r2SCAN+rVV10 predicts that monoclinic TlAsO2 [P21/c, No. 14] has a mean atomic volume of 17.9 Å^3/atom.

r²SCAN gives MgZn3Se4 [P-43m] a B0 of 61 GPa.

r²SCAN predicts that orthorhombic IrSrO4 [Pnma, No. 62] has a maximum atomic magnetic moment μ_max of 0.35 μ_B, a net magnetization of 0.00 T and an energy of the lowest non-ferromagnetic order relative to the ferromagnetic state of -22 meV per magnetic atom.

r²SCAN gives Na2W2O7 [Cmc21] a formation energy per atom of -2.33 eV/atom. When Na2W2O7 (Cmce) is measured, the formation enthalpy is -2401 kJ/mol.

r²SCAN gives tetragonal ThSc2CsTe2 [P4/mmm, No. 123] a modulus of rigidity of 28 GPa and a Young's modulus of elasticity of 68 GPa.

r²SCAN gives a (10-11)-oriented surface of rhombohedral Nb4TaS4 [R3m, No. 160] (remark: on the first side of (10−11), next to Nb and Ta) a final-state energy for H2 dissociation onto adjacent sites (r2SCAN) of -1.33 eV.

r²SCAN predicts that NaSr2Co8Al6Si2 [P4/mmm] has a formation energy per atom of -0.45 eV/atom.

r²SCAN predicts that tetragonal NbKTeO6 [P41, No. 76] has a formation energy per atom of -2.06 eV/atom.